{"compound": "ordered Mg₀.₂₅Cd₀.₂₅Zn₀.₅O", "space_group": "Amm2", "method": "PBEsol+U", "energy of mixing from MgZnO2 and CdZnO2 in the Cmmm structure [meV/atom]": 15.45}